DFT results

r2SCAN predicts that cubic Cs2HfI6 in Fm-3m has a magnetic moment of 0.00 μB per atom.
r2SCAN gives the (100) surface plane of tetragonal YNi4In6 in I-42m (spin polarization neglected) a work function of 4.18 eV.